Relaxed structures from a DFT study of O on P's site at the In core of the 90° Shockley partial in InP (F-43m)

They can include metastable forms and reference structures, such as a clean host or a free molecule. Learned potentials proposed many of the starting structures, and made any amorphous part.

The defect in the dipole's cell (In288OP287, charge +1), relaxed in r2SCAN:
576
Lattice="20.4103 -20.5032 0.021 22.9027 20.5032 -0.0398 0 0 16.707" pbc="T T T"
P 21.139 -7.271 0.002
P 28.298 -7.274 0
In 8.936 -6.361 0.013
In 23.55 -6.408 0
In 30.695 -6.434 0.022
P 30.78 -3.866 0.008
P 37.678 -3.927 0.002
P 16.526 -3.849 0.025
P 23.705 -3.846 -0.003
In 3.931 -2.983 0.026
In 18.971 -2.984 0.006
P 19.388 -0.45 -0.006
In 8.171 0.344 0.001
In 1.11 0.424 -0.003
P 36.873 2.95 -0.007
P 22.084 2.99 -0.009
In 17.388 3.907 -0.004
In 24.5 3.865 -0.012
P 17.44 6.448 0.005
P 24.6 6.42 -0.005
P 31.882 6.374 0.039
In 19.831 7.283 -0.004
In 27.019 7.264 0.002
In 34.297 7.287 -0.016
P 12.637 9.787 -0.014
P 19.829 9.833 0.005
P 27.043 9.825 -0.004
In 15.029 10.626 0.033
In 22.222 10.691 -0.006
In 29.459 10.686 0.011
P 22.156 13.248 -0.01
P 29.425 13.248 -0.016
In 17.375 14.028 -0.001
In 24.555 14.1 -0.009
P 24.428 16.656 -0.032
In 19.621 17.498 -0.025
P 3.542 -0.445 0.057
In 31.87 3.792 0.113
P 14.992 13.175 0.089
In 14.557 0.605 0.197
In 33.18 -3.083 0.288
P 33.93 -0.609 0.901
In 12.073 0.604 1.481
P 36.002 -0.62 1.744
P 12.739 -3.715 1.916
In 12.659 -6.293 2.027
P 30.057 -0.497 2.006
In 25.404 0.444 1.99
In 40.846 0.453 2.04
P 11.428 3.04 2.016
In 6.76 3.866 2.022
In 13.789 3.949 2.046
In 9.061 7.271 2.028
P 22.842 20.059 2.045
P 17.622 -17.502 2.09
In 20.036 -16.651 2.094
P 19.912 -14.097 2.092
P 27.085 -14.088 2.062
In 15.025 -13.257 2.097
In 22.322 -13.255 2.088
P 15.026 -10.675 2.09
P 22.285 -10.697 2.086
P 29.442 -10.691 2.076
In 31.849 -9.902 2.088
In 10.202 -9.751 2.114
In 17.46 -9.826 2.093
In 24.686 -9.837 2.089
P 31.835 -7.363 2.092
P 17.511 -7.258 2.097
P 24.721 -7.28 2.085
P 10.215 -7.162 2.1
In 19.945 -6.413 2.091
In 27.118 -6.43 2.084
P 20.117 -3.852 2.105
P 27.233 -3.871 2.073
P 5.214 -3.828 2.103
In 36.504 -3.135 2.104
In 22.541 -2.972 2.082
In 29.625 -3.039 2.093
In 7.632 -2.922 2.095
In 15.277 -2.916 2.059
P 15.919 -0.436 2.112
P 22.965 -0.432 2.057
In 4.78 0.421 2.131
In 18.295 0.429 2.105
P 4.391 2.964 2.07
P 18.515 2.984 2.082
P 25.719 2.992 2.063
In 35.54 3.741 2.077
In 28.17 3.826 2.073
In 20.908 3.855 2.083
P 35.498 6.344 2.062
P 21.004 6.411 2.085
P 28.244 6.394 2.083
P 13.837 6.48 2.081
In 30.674 7.245 2.133
In 16.242 7.266 2.093
In 23.403 7.279 2.085
P 16.235 9.81 2.116
P 23.426 9.839 2.083
P 30.698 9.827 2.097
In 18.624 10.664 2.095
In 25.835 10.695 2.083
P 18.568 13.216 2.097
P 25.796 13.256 2.073
In 20.951 14.088 2.081
In 28.211 14.117 2.079
P 20.823 16.645 2.063
In 23.209 17.511 2.058
In 34.213 -6.537 2.222
P 7.235 -0.389 2.242
P 33.035 2.894 2.25
P 34.158 -3.998 2.409
In 32.356 0.424 2.653
P 12.337 -0.428 3.861
In 28.838 0.43 4.037
In 37.078 0.443 3.991
In 11.631 -2.885 4.088
P 26.458 -0.443 4.128
P 39.559 -0.429 4.057
P 14.927 2.977 4.117
P 7.877 3.085 4.142
In 39.286 3.846 4.131
In 10.263 3.934 4.115
P 10.253 6.474 4.119
P 24.436 16.648 4.144
In 19.623 17.533 4.135
P 21.227 -17.523 4.182
In 23.629 -16.67 4.185
P 16.27 -14.096 4.18
P 23.508 -14.117 4.179
In 25.907 -13.276 4.172
In 18.696 -13.25 4.179
P 11.41 -10.662 4.196
P 18.672 -10.69 4.176
P 25.854 -10.721 4.173
In 28.246 -9.882 4.168
In 13.826 -9.76 4.172
In 21.091 -9.844 4.175
P 21.139 -7.284 4.172
P 28.244 -7.339 4.173
P 13.85 -7.173 4.15
In 30.653 -6.594 4.187
In 16.306 -6.364 4.18
In 23.546 -6.415 4.17
In 9.012 -6.229 4.196
P 30.639 -4.069 4.166
P 23.703 -3.858 4.163
P 37.691 -3.9 4.205
P 16.429 -3.8 4.185
P 9.047 -3.624 4.2
In 3.94 -2.993 4.188
In 18.905 -2.965 4.175
In 26.104 -2.991 4.16
P 3.539 -0.453 4.178
P 19.38 -0.436 4.228
In 1.133 0.431 4.153
In 14.731 0.408 4.189
In 21.811 0.436 4.173
P 22.097 2.987 4.163
P 29.363 2.95 4.183
P 36.843 2.989 4.15
In 17.317 3.835 4.161
In 24.513 3.857 4.153
P 17.406 6.392 4.179
P 24.616 6.42 4.164
P 31.878 6.361 4.244
In 12.647 7.289 4.168
In 19.801 7.251 4.172
In 27.033 7.281 4.167
In 34.305 7.252 4.165
P 12.632 9.827 4.174
P 19.819 9.807 4.177
P 27.072 9.851 4.165
In 15.039 10.616 4.211
In 22.212 10.678 4.171
In 29.492 10.732 4.176
P 22.161 13.236 4.164
P 29.497 13.314 4.161
In 17.377 14.047 4.189
In 24.562 14.093 4.159
In 31.852 3.781 4.333
P 15.012 13.155 4.264
In 8.363 0.568 4.379
In 32.922 -3.121 4.488
P 32.256 -0.63 5.128
In 10.849 0.588 5.639
P 30.178 -0.63 5.95
P 36.119 -0.492 6.136
In 40.815 0.438 6.148
P 20.128 -3.857 6.238
In 29.585 -3.125 6.239
In 22.55 -2.981 6.249
In 25.376 0.46 6.244
P 11.433 3.032 6.178
In 20.901 3.842 6.246
In 13.822 3.862 6.218
In 28.136 3.858 6.244
P 13.831 6.416 6.237
In 9.062 7.267 6.221
P 25.788 13.24 6.244
In 20.952 14.096 6.245
In 28.201 14.095 6.243
P 20.82 16.656 6.223
In 23.208 17.523 6.223
P 22.848 20.073 6.197
P 17.598 -17.512 6.262
In 20.02 -16.664 6.269
P 19.901 -14.107 6.27
P 27.084 -14.094 6.278
In 22.314 -13.265 6.271
In 15.067 -13.213 6.27
P 22.277 -10.705 6.267
P 29.443 -10.69 6.26
P 15.043 -10.645 6.259
In 31.844 -9.879 6.287
In 10.205 -9.754 6.286
In 17.476 -9.816 6.262
In 24.677 -9.845 6.257
P 17.525 -7.256 6.253
P 24.706 -7.29 6.261
P 31.834 -7.339 6.299
P 10.216 -7.165 6.284
In 27.107 -6.458 6.264
In 19.955 -6.413 6.259
In 12.66 -6.296 6.265
P 5.197 -3.855 6.272
P 27.195 -3.903 6.261
P 12.73 -3.711 6.279
In 36.495 -3.042 6.274
In 7.604 -2.927 6.32
In 15.247 -2.906 6.292
P 6.997 -0.442 6.327
P 22.972 -0.442 6.256
In 4.624 0.414 6.304
In 18.151 0.436 6.301
P 4.382 2.969 6.26
P 18.495 2.981 6.251
P 25.7 3.004 6.252
In 6.761 3.856 6.268
In 35.632 3.865 6.283
P 21 6.402 6.257
P 28.234 6.418 6.262
P 35.546 6.431 6.264
In 16.226 7.248 6.268
In 23.403 7.267 6.251
In 30.661 7.273 6.307
P 16.231 9.796 6.296
P 23.424 9.827 6.256
P 30.693 9.846 6.272
In 18.623 10.649 6.264
In 25.834 10.68 6.252
P 18.576 13.201 6.264
In 34.224 -6.527 6.367
P 15.689 -0.377 6.403
P 33.218 2.951 6.433
P 34.182 -3.983 6.486
In 33.842 0.473 6.824
P 10.579 -0.43 8.022
In 29.14 0.439 8.191
In 37.354 0.415 8.169
In 25.895 -13.218 8.345
P 25.871 -10.668 8.349
In 28.272 -9.829 8.346
P 13.879 -7.218 8.336
P 16.538 -3.852 8.299
P 37.678 -3.927 8.35
P 23.705 -3.845 8.344
In 3.937 -2.983 8.349
In 18.981 -2.983 8.332
In 26.11 -2.963 8.341
In 11.252 -2.882 8.263
P 19.393 -0.449 8.336
P 26.656 -0.435 8.258
P 39.738 -0.448 8.278
In 21.796 0.444 8.324
P 7.933 2.935 8.341
P 36.873 2.95 8.348
P 22.086 2.992 8.339
P 29.398 2.982 8.311
P 15.018 3.124 8.328
In 10.285 3.88 8.277
In 17.395 3.912 8.343
In 24.501 3.867 8.338
In 39.289 3.86 8.325
P 10.248 6.427 8.3
P 24.601 6.421 8.346
In 12.647 7.247 8.322
In 19.834 7.286 8.347
P 12.637 9.789 8.337
P 27.045 9.827 8.347
In 22.224 10.693 8.342
P 22.157 13.25 8.335
P 29.427 13.251 8.344
In 17.375 14.028 8.347
In 24.556 14.101 8.323
P 24.432 16.657 8.313
In 19.621 17.498 8.317
P 21.218 -17.526 8.36
In 23.621 -16.679 8.371
P 16.276 -14.084 8.361
P 23.513 -14.118 8.36
In 18.7 -13.239 8.361
P 18.673 -10.677 8.356
P 11.393 -10.618 8.402
In 13.833 -9.79 8.355
In 21.092 -9.832 8.355
P 21.139 -7.27 8.352
P 28.298 -7.273 8.354
In 8.939 -6.357 8.376
In 16.333 -6.405 8.35
In 23.55 -6.408 8.35
In 30.695 -6.433 8.376
P 30.779 -3.866 8.363
P 3.539 -0.448 8.43
In 1.108 0.424 8.361
In 8.18 0.351 8.425
P 31.882 6.375 8.394
P 17.442 6.452 8.355
In 27.02 7.266 8.353
In 34.297 7.289 8.359
P 19.83 9.835 8.355
In 15.03 10.627 8.383
In 29.461 10.689 8.36
P 14.992 13.175 8.44
P 8.838 -3.808 8.495
In 14.603 0.611 8.523
In 31.87 3.793 8.468
In 33.179 -3.083 8.642
P 33.93 -0.609 9.255
In 12.107 0.631 9.743
P 36.002 -0.622 10.096
P 12.863 -3.72 10.204
In 25.406 0.447 10.341
P 17.62 -17.502 10.443
In 20.034 -16.65 10.449
P 19.911 -14.097 10.446
P 27.082 -14.076 10.42
In 22.322 -13.254 10.446
P 15.034 -10.678 10.445
P 22.285 -10.696 10.441
P 29.443 -10.69 10.429
In 31.851 -9.902 10.44
In 17.466 -9.826 10.448
In 24.685 -9.833 10.44
P 31.836 -7.363 10.446
P 17.522 -7.256 10.45
P 24.72 -7.276 10.437
In 19.954 -6.408 10.442
In 27.118 -6.428 10.438
In 12.667 -6.299 10.405
P 27.23 -3.868 10.428
P 20.119 -3.847 10.444
In 22.545 -2.969 10.43
In 29.624 -3.038 10.448
In 15.419 -2.908 10.363
P 30.057 -0.496 10.36
P 22.967 -0.429 10.408
In 40.838 0.452 10.392
P 4.403 2.937 10.43
P 11.442 3.041 10.363
P 18.526 2.996 10.432
P 25.721 2.995 10.414
In 35.541 3.738 10.435
In 28.173 3.831 10.425
In 6.756 3.882 10.387
In 20.919 3.859 10.433
In 13.798 3.96 10.388
P 35.502 6.34 10.426
P 21.005 6.413 10.438
P 28.247 6.4 10.435
P 13.84 6.488 10.431
In 9.062 7.272 10.381
In 16.246 7.271 10.443
In 23.404 7.275 10.436
P 23.417 9.832 10.435
In 18.624 10.665 10.445
In 25.824 10.679 10.432
P 18.565 13.216 10.446
P 25.755 13.236 10.419
In 20.948 14.086 10.427
In 28.156 14.094 10.417
P 20.81 16.641 10.408
In 23.192 17.509 10.394
P 22.83 20.056 10.399
In 15.029 -13.259 10.452
In 10.188 -9.688 10.501
P 10.179 -7.062 10.521
P 5.133 -3.858 10.47
In 36.506 -3.137 10.455
P 15.95 -0.411 10.46
In 4.804 0.384 10.509
In 18.328 0.442 10.453
In 30.678 7.254 10.486
P 16.235 9.814 10.467
P 30.699 9.841 10.452
In 34.214 -6.538 10.575
P 33.035 2.894 10.605
In 7.558 -3.06 10.689
P 7.271 -0.479 10.664
P 34.159 -3.998 10.762
In 32.356 0.423 11.007
P 12.399 -0.257 12.197
In 37.076 0.437 12.345
In 12.412 -2.712 12.435
P 39.555 -0.432 12.41
In 28.838 0.433 12.391
P 21.228 -17.522 12.535
In 23.637 -16.685 12.538
P 16.274 -14.098 12.534
P 23.508 -14.128 12.532
In 25.9 -13.264 12.525
In 18.697 -13.249 12.532
P 18.677 -10.688 12.53
P 25.852 -10.712 12.527
P 11.411 -10.643 12.55
In 28.247 -9.881 12.522
In 13.836 -9.766 12.526
In 21.094 -9.839 12.529
P 21.142 -7.279 12.527
P 28.244 -7.338 12.527
P 13.875 -7.177 12.504
In 30.654 -6.594 12.54
In 16.331 -6.36 12.534
In 23.549 -6.41 12.524
P 30.64 -4.07 12.52
P 23.697 -3.853 12.519
P 16.469 -3.793 12.541
In 3.854 -3.021 12.539
In 18.943 -2.958 12.53
In 26.1 -2.988 12.514
P 3.517 -0.474 12.53
P 26.457 -0.44 12.482
In 1.12 0.431 12.505
In 21.821 0.439 12.528
In 14.817 0.493 12.543
P 14.957 3.039 12.472
P 22.101 2.989 12.518
P 29.364 2.954 12.537
P 36.844 2.983 12.503
P 7.887 3.093 12.495
In 39.286 3.844 12.484
In 10.277 3.935 12.466
In 17.351 3.863 12.515
In 24.517 3.855 12.507
P 17.414 6.413 12.533
P 24.615 6.417 12.518
P 10.257 6.474 12.471
In 12.651 7.291 12.521
In 19.809 7.258 12.526
In 27.031 7.275 12.52
In 34.303 7.262 12.518
P 12.633 9.829 12.527
P 19.814 9.81 12.53
P 27.058 9.842 12.519
In 22.207 10.673 12.525
In 29.476 10.716 12.53
P 22.14 13.227 12.518
P 29.409 13.296 12.515
In 17.379 14.046 12.542
In 24.537 14.077 12.512
P 24.369 16.629 12.496
In 19.622 17.531 12.488
In 8.824 -6.087 12.553
O 8.285 -3.959 12.563
P 37.69 -3.901 12.558
P 19.39 -0.428 12.586
P 31.879 6.367 12.597
In 15.041 10.616 12.564
P 15.013 13.156 12.618
In 8.384 0.588 12.739
In 31.853 3.784 12.687
In 32.924 -3.123 12.842
P 32.256 -0.631 13.482
In 10.852 0.596 14.038
P 30.178 -0.63 14.303
In 7.507 -3.082 14.442
P 36.12 -0.494 14.492
In 40.809 0.436 14.502
P 11.446 3.042 14.532
P 22.839 20.071 14.549
P 17.596 -17.513 14.616
In 20.017 -16.664 14.62
P 19.901 -14.106 14.624
P 27.082 -14.082 14.626
In 22.314 -13.264 14.62
In 15.071 -13.216 14.622
P 22.277 -10.704 14.62
P 29.445 -10.691 14.613
P 15.051 -10.647 14.612
In 31.846 -9.88 14.642
In 17.482 -9.815 14.616
In 24.676 -9.841 14.613
In 10.188 -9.696 14.607
P 17.535 -7.253 14.61
P 24.706 -7.286 14.616
P 10.177 -7.069 14.573
In 27.107 -6.457 14.618
In 19.963 -6.408 14.615
In 12.664 -6.306 14.594
P 5.094 -3.895 14.615
P 20.125 -3.852 14.611
P 27.194 -3.902 14.614
In 29.584 -3.125 14.592
In 22.549 -2.978 14.611
In 36.498 -3.044 14.631
P 7.018 -0.541 14.61
P 22.972 -0.44 14.616
In 4.65 0.379 14.631
In 25.377 0.461 14.6
P 4.394 2.944 14.608
P 18.501 2.988 14.61
P 25.701 3.006 14.608
In 20.907 3.843 14.604
In 6.758 3.873 14.609
In 13.833 3.874 14.585
In 28.138 3.861 14.6
In 35.634 3.861 14.633
P 13.832 6.425 14.594
P 20.998 6.401 14.612
P 28.236 6.422 14.617
P 35.551 6.426 14.607
In 9.065 7.266 14.574
In 16.228 7.252 14.626
In 23.4 7.259 14.606
P 23.412 9.817 14.611
P 30.693 9.858 14.624
In 18.622 10.65 14.621
In 25.819 10.66 14.611
P 18.573 13.2 14.622
P 25.742 13.215 14.605
In 20.949 14.093 14.606
In 28.141 14.064 14.612
P 20.806 16.652 14.584
In 23.189 17.521 14.591
P 31.836 -7.339 14.653
In 34.225 -6.528 14.722
P 12.831 -3.713 14.685
In 15.367 -2.887 14.69
In 18.162 0.446 14.664
In 30.665 7.279 14.661
P 16.23 9.799 14.652
P 34.184 -3.984 14.84
P 15.696 -0.347 14.769
P 33.219 2.95 14.785
In 33.842 0.472 15.177
P 10.589 -0.424 16.402
In 29.14 0.438 16.545
In 37.355 0.415 16.525
P 8.83 -3.812 16.601
In 11.25 -2.881 16.613
P 26.656 -0.435 16.614
P 39.739 -0.448 16.637
In 10.284 3.875 16.629
P 21.218 -17.526 16.709
In 23.621 -16.679 16.708
P 16.277 -14.084 16.716
P 23.513 -14.118 16.707
In 18.701 -13.239 16.714
In 25.895 -13.218 16.701
P 18.673 -10.677 16.711
P 25.871 -10.668 16.702
P 11.393 -10.62 16.705
In 13.832 -9.79 16.702
In 21.092 -9.833 16.708
In 28.273 -9.83 16.698
P 13.878 -7.217 16.672
In 16.331 -6.403 16.699
In 26.11 -2.963 16.696
In 21.791 0.443 16.684
P 7.93 2.931 16.661
P 29.398 2.981 16.666
P 15.011 3.114 16.691
In 39.29 3.859 16.679
P 10.248 6.423 16.655
In 12.646 7.246 16.681
